Simulation summary

rev-vdW-DF2 gives HCOOH adsorbed on Ru(0001) precovered with 11.8 O per nm² (1.02 nm² cell) a minimum adsorbate–surface O–Ru distance of 2.15 Å, a maximum O-C bond length within the adsorbate of 1.31 Å, a carbon–hydrogen bond length in the adsorbate of 1.10 Å and an oxygen–hydrogen bond length in the adsorbate of 0.99 Å.